NaFeGe2O6(001) in C2/c, #15, thickness t = 10.5 Å / DFT-HSE06 (remark: not the ground state) / E_vac − E_VBM 7.35 eV
Ba2GaSnAs(010) in P2_1/m, #11, thickness t = 4.6 Å / DFT-PBEsol / E_vac − E_VBM 3.43 eV
AgAlSe2 in R-3m, (10-10) surface, 6.4 Å film / TASK / E_vac − E_VBM 4.78 eV
MgInBr3(010) in Pnma, #62, thickness t = 7.8 Å / DFT-HSE06 / E_vac − E_VBM 6.78 eV
HfSnPtSe6, neutral Hf-on-Sn antisite in a sheet, 36-atom cell / DFT-PBEsol / E_vac − E_VBM 5.71 eV
SmSeO3Cl(010) in Pnma, #62, thickness t = 7.1 Å / DFT-HSE06 / E_vac − E_VBM 8.14 eV
ScInGa2N4 in C2/m, (010) surface, 6.3 Å film / DFT-PBEsol / E_vac − E_VBM 4.40 eV
PdSnSe4 in C2/m, #12, isolated sheet, 4-layer / HISS / E_vac − E_VBM 5.93 eV